Computed values

crystal  symmetry  functional  hyperbolic window width [eV]  interband ε2 averaged over 800–2500 nm
Cu4La2Zn5  Fmmm, no. 69  DFT (r2SCAN)  0.00  42